r2SCAN predicts that CdS (space group P6₃mc) (hexagonal wurtzite, tensile loading parallel to [0001], cell otherwise free to deform) has a shortest Cd-S distance (among the unstrained crystal's neighbours, at the highest stress) of 2.57 Å and a longest Cd-S distance (among the unstrained crystal's neighbours, at the highest stress) of 2.84 Å.